DFT results

am-InGaZnO4, H atom (of a hydroxyl; nearest O at 0.976 and 2.19 Å; its O has Ga at 1.95 Å (which has 4 O), Ga at 1.95 Å (5 O)) at interstitial H (charge -1; as a hydroxyl; nearest metals Ga at 2.4 Å, Ga at 2.5 Å, Zn at 2.8 Å, Ga at 2.9 Å and Ga at 3.1 Å) by r2SCAN (remark: such values missed their lab check, which had only other elements; a learned potential made the glass; metals trap two of the electrons, and in HSE06 such forms are almost never as stable as charge +1) -> ²H quadrupole coupling constant C_Q 0.266 MHz, quadrupolar asymmetry parameter ηQ 0.09